Calculated properties

amorphous oxide of In and Zn in the atomic ratio 1:3, Zn atom (bonded to 5 O; to 4 O without the defect; 2.67 Å from the defect) at interstitial H (charge -1; as a hydroxyl; nearest metals Zn at 2.5 Å, In at 2.5 Å, Zn at 2.6 Å, In at 2.7 Å and Zn at 2.7 Å) by HSE06 on r2SCAN geometries (remark: such values missed their lab check; a learned potential made the glass; it may ionize in a larger cell; metals trap two of the electrons, and in HSE06 such forms are almost never as stable as charge +1) → zinc-67 quadrupolar coupling C_Q 26.5 MHz
amorphous In-Zn oxide (In:Zn = 5:1), Zn atom (bonded to 3 O; to 4 O without the defect; 3.85 Å from the defect) at an O vacancy (charge +2; the missing O was bonded to 2 In and 2 Zn; nearest metals Zn at 2.3 Å, In at 2.4 Å, In at 2.4 Å, Zn at 2.7 Å and In at 3.8 Å) by LAK on r2SCAN geometries (remark: such values missed their lab check; a learned potential made the glass) → zinc-67 quadrupolar coupling C_Q 57.2 MHz